Computed values

r²SCAN predicts that a Ga atom (bonded to 4 O; 2.66 Å from the defect) at interstitial H (charge -1; as a hydroxyl; nearest metals In at 2.5 Å, Ga at 2.6 Å, Ga at 2.7 Å, In at 2.8 Å and Ga at 2.9 Å) in am-InGaZnO<sub>4</sub> (remark: not checked against measurements; a learned potential made the glass; metals trap two of the electrons, and in HSE06 such forms are almost never as stable as charge +1; without the cell's charged background, about 0.2 eV higher per unit of positive charge; with the core hole its sign may differ) has an initial-state Ga 1s binding-energy shift (relative to its element's mean in the defect-free film) of -0.03 eV and an initial-state Ga 1s binding-energy shift (relative to the same atom without the defect) of 0.23 eV.